When TaNb3P4 (Cm) is calculated with MS0 (remark: doubtful: it includes the strain energy of another functional's geometry), the energy of formation is -0.94 eV per atom.
When SiTi2 (P-62m, hexagonal) is calculated with WC (remark: doubtful: it includes the strain energy of another functional's geometry), the energy of formation is -0.73 eV per atom.